gas-phase reaction Hf(NEt2)(OMe)3 → Hf(NEt2)(OMe)2 + OMe | a collision-limit estimate on ωB97M(2)//PBE0-D3(BJ) (remark: not checked against measurements) | log10 of an upper bound on the high-pressure rate constant in s⁻¹ (200 °C): -34.9 | log10 of an upper bound on the high-pressure rate constant in s⁻¹ (300 °C): -25.4 | log10 of an upper bound on the high-pressure rate constant in s⁻¹ (400 °C): -18.7
diamond cubic Si (Fd-3m), Tc on Si's site, charge +1, spin 1, about Td symmetry, nucleus: Si with 4 Si at 2.35 to 2.37 Å, 3.89 Å from the atom with the most spin, mean of 12 alike | HSE06 hybrid DFT (remark: not fully relaxed; the isotropic part lacks core polarization) | principal ²⁹Si hyperfine value (smallest in size): -8.84 MHz | principal ²⁹Si hyperfine value (middle in size): -8.84 MHz | principal ²⁹Si hyperfine value (largest in size): -12.7 MHz
aqueous reaction H2O + H16Si10 (SMILES [SiH2]1[SiH]2[SiH2][SiH]3[SiH2][SiH]1[SiH2][SiH]([SiH2]2)[SiH2]3) → H16OSi10 (SMILES O[Si]12[SiH2][SiH]3[SiH2][SiH]([SiH2][SiH]([SiH2]3)[SiH2]1)[SiH2]2) + H2, undissociated molecules at 1 mol/L in pure water, no explicit solvent | DLPNO-CCSD(T)/CBS//B3LYP-D4 plus ωB97M-V/SMD solvation (remark: checked against only a few measurements) | Gibbs energy of reaction at 25 °C: -34.0 kJ/mol
bare Mo(110) versus amorphous Si3N4 with surface densities of 4.3 nm⁻² NH2 and 4.3 nm⁻² NH, initial uptake of bis(acetylacetonato)dioxomolybdenum after the inhibitor acetic acid (100 Pa; a layer with a one-molecule gap in each cell wherever it stays), precursor at 10 Pa | transition-state theory on optB88-vdW//r²SCAN+rVV10 (no better than guessing on published processes) (remark: r2SCAN+rVV10 missed its lab check on sticking probabilities; first steps on ideal surfaces, not a film's selectivity; one patch of a glass that a learned potential made; the limits are for a further step that takes 1 s or no time; the slab has a lower form; this approach missed its lab check on selectivity; uptake on Si3N4 may be too low) | lower limit of log10 of the uptake rate on Mo(110) over that on Si3N4 (150 °C): 0.0 | upper limit of log10 of the uptake rate on Mo(110) over that on Si3N4 (150 °C): 10.2
clean NiAl(110), reaction Mo(CO)6 → Mo(CO)5* + CO*, 0.92 nm² cell | RPBE//r²SCAN+rVV10 (remark: not checked against measurements) | reaction energy (from the separated reactants to the adsorbed products, with the surface annealed): 0.02 eV
fluorine interstitial defect in a-In-Ga-O, In/Ga = 1/5, at a site where it rests at charge -1 as a fluoride ion, with F bonded to Ga at 1.98 Å, In at 2.23 Å, Fermi level at the conduction band minimum, against ½F2 | HISS (remark: a learned potential made the glass; not checked against measurements; one site in one model) | formation energy (charge -1): -3.62 eV
In2Sr4N (#141), r2SCAN structure | LAK + Boltzmann transport with a constant relaxation time (remark: the same calculation in r2SCAN missed its lab check on Hall coefficients for a constant mean free path; so anisotropic that a polycrystal's value can lie far from the mean) | ordinary weak-field Hall coefficient at 295 K (negative if electron-like) (field along a): 25.2 ×10⁻¹⁰ m³/C | ordinary weak-field Hall coefficient at 295 K (negative if electron-like) (field along c): 6.48 ×10⁻¹⁰ m³/C | ordinary weak-field Hall coefficient at 295 K (negative if electron-like) (averaged over directions): 19.0 ×10⁻¹⁰ m³/C
gaseous OsOF3, name: trifluorooxoosmium | binary-encounter-Bethe (BEB) theory on Hartree-Fock orbitals with an ωB97M-V threshold (remark: not checked against measurements; Hartree-Fock's electronic state may differ from DFT's) | peak total electron-impact ionization cross section: 7.71 Å² | electron energy at the peak of the ionization cross section: 116 eV